| Formula | Symmetry | Functional | m_h* (harmonic average over directions) [mₑ] | G_H [GPa] | Young's modulus E in the Hill approximation [GPa] | VRH Poisson's ratio | Estimated Vickers hardness (empirical correlation) [GPa] |
|---|---|---|---|---|---|---|---|
| monoclinic Al2As2GaP | Cm | GGA-PBEsol | 0.224 | 42.85 | 108.3 | 0.263 | 6.471 |